structurally rearranged OH-functionalized amorphous InGaZnO4 surface following OH-to-Br ligand exchange at 6.9 nm⁻², reaction OH(surface) + 1/2 Br2(g) → Br(surface) + 1/2 O2(g) + 1/2 H2(g), 1.16 nm^2 surface supercell by r2SCAN+rVV10 (remark: not checked against measurements; a rebuilt layer, which a real surface needn't reach; one patch of a glass that a learned potential made) -> avg. reaction energy, zero to current coverage 1.41 eV
a-SiO2 with an OH site density of 4.1 sites/nm², reaction O-H* + HfCp2Me2 → O-Hf(C5H5)2Me* + CH4 (HfCp2Me2 = bis(cyclopentadienyl)dimethylhafnium) at a full inhibitor layer of acetic acid (bound by AcOH + OH* → C2H3O2* + H2O; 3.4 per nm²), 1.45 nm² supercell, gas pressure 10 Pa by transition-state theory on HSE06-D3(BJ)//r2SCAN+rVV10 (remark: not checked against measurements; one patch of a glass that a learned potential made; the slab has a lower form; with estimated vibrations) -> log10(k/s⁻¹) from the adsorbed state at 250 °C -4.1